DFT results

With PBEsol, we obtain for Ge3C5 (P1) a bulk modulus of 135 GPa. Calculations on RhZn2Al6 (P-62m) with HISS yield a shear modulus (Hill average) of 39.85 GPa, a Young's modulus (Hill average) of 105.3 GPa, an elastic constant C11 of 225.2 GPa, an elastic constant C12 of 68.02 GPa, an elastic constant C13 of 53.68 GPa and an elastic constant C33 of 123.7 GPa. With PBEsol, we obtain for vanadium digermanide (VGe2) (I4/mmm) a lowest optical phonon at the zone centre (negative if imaginary) of 171.2 cm⁻¹. With PBEsol+SOC, we obtain for ordered Co2Ge0.5Si0.5 (P4/mmm) a density of states within about 0.2 eV of the Fermi level of 1.486 states/eV per atom, a largest spin moment on one atom of 0.277 μB and a largest orbital moment on one atom, in size of 0.026 μB. Calculations on Ni2PtW (I-4m2) with r2SCAN yield a phonon-limited resistivity at 300 K of 24.7 μΩ cm. With r2SCAN, we obtain for B4PtV3 (Pmmm) a density of states within about 0.2 eV of the Fermi level of 0.750 states/eV per atom. Calculations on CN3Zr4 (Pmmm) with HISS (remark: without LO-TO splitting) yield a highest zone-center phonon of 607 cm⁻¹. With PBEsol+DMFT, we obtain for CoInSi (P21/m) (biaxially strained by +3% in the (010) plane) a largest lasting moment of a d shell in the paramagnet of 0.103 μB, a largest instantaneous moment of a d shell of 1.338 μB and a mass enhancement of the quasiparticles of 1.240. With PET-OMAD-S (machine-learned potential), we obtain for Pb3SSnTe3 (R3m) a lowest optical phonon at the zone centre (negative if imaginary) of 35.53 cm⁻¹. Calculations on polonium(IV) oxide (PoO2) (Fm-3m) (biaxially strained by +2% in the (001) plane) with HSE06 yield a calculated smallest direct gap of 3.712 eV, an energy relative to the unstrained cell of 13.58 meV/atom and a mean in-plane stress, positive in tension of 7.965 GPa. Calculations on InLiSeSnTe3 (P1) with rMS-RPBEl yield a hole mass (harmonic mean over directions) of 0.348 m_e. Calculations on SiSn2Ti3Zr3 (P-62m) with PBEsol yield a calculated band gap of 0.00 eV. With LDA, we obtain for C3SiTiV (P3m1) a calculated band gap of 0.00 eV. With HSE06, we obtain for CuGeSbTe (R3m) (under +1.2% shear between [0001] and [11-20]) a calculated band gap of 0.00 eV. Calculations on BeHg2Te5Zn2 (R3m) with PET-OMat-S (machine-learned potential) yield a volume of 31.0 Å³ per atom. Calculations on Cu2MgPt (P4/mmm) with SCAN yield a volume of 13.2 Å³ per atom.